DFT results

[HSE06] β-YbBO3, neutral ytterbium vacancy (V(Yb)), 40-atom cell (remark: 4f levels left out; 4f moments left out): calculated widest gap near the Fermi level = 5.902 eV, calculated gap between filled and empty levels = 0.000 eV, net spin moment of the cell = 3 μB, largest spin moment on one atom = 0.349 μB
[LDA] AgAuIn4 in I422: volume = 21.0 Å³ per atom
[MACE-MPA-0 (machine-learned potential)] Hg4STe3 in R3m, In substituting for Hg (site 4 of 4), 1 in 16: substitution energy = -0.50 eV
[LDA] monoclinic Ag2PbBr4 in C2/m: mean electron mass = 0.43 electron masses
[LDA] monoclinic Tl2HSBr (1 0 0) in P21/m, 18.0 Å film (remark: doubtful: it includes the strain energy of another functional's geometry): surface energy = 0.30 J/m²
[HISS] orthorhombic InSbTe3 in Pnma: calculated smallest direct gap = 1.329 eV, hole mass (harmonic mean over directions) = 0.417 m_e
[HSE06] triclinic Zn3Sb2 (1 0 0) in P-1, 16.9 Å film: electron affinity = 3.92 eV
[PBEsol] trigonal FeCo4 (10-11) in P-3m1, 8.5 Å film: net moment = 1.85 μB per atom
[HSE06] RuCuAl4 in P4/nbm, (101) surface, 11.7 Å film: work function = 4.70 eV
[r2SCAN] tetragonal Cu3SbTe4 in I-42m, zinc-for-copper substitution (Zn(Cu)) (site 2 of 2), 1 in 12: substitution energy = -0.51 eV
[PBEsol+U] LiCd2GaSe4 in I-42m: volume = 25.6 Å³ per atom
[PBEsol+D3] HgZn2Te3 in Pm, Al substituting for Zn (site 4 of 4), 1 in 8: calculated widest gap near the Fermi level = 0.434 eV, calculated gap between filled and empty levels = 0.000 eV
[PBEsol] Pd2Ag5 in P-1, neutral Ag vacancy (next to 6 Ag and 6 Pd), 28-atom cell: density of states within about 0.4 eV of the Fermi level = 0.314 states/eV per atom
[vdW-DF3-opt2] AgCu2 in C2/m: density of states within about 0.4 eV of the Fermi level = 0.296 states/eV per atom
[optB88-vdW] monoclinic WP2 (0 1 0), 4.7 Å film: work function = 5.24 eV
[HSE06] orthorhombic Cu2ZnSiSe4 in Pmn21, manganese-for-silicon substitution (Mn(Si)), 1 in 4: calculated widest gap near the Fermi level = 1.238 eV, calculated gap between filled and empty levels = 0.000 eV, net spin moment of the cell = 3 μB, largest spin moment on one atom = 4.313 μB [experimental value: undoped Cu2ZnSiSe4 (wurtz-stannite, Pmn21): band gap = 2.2 eV (300 K, indirect)]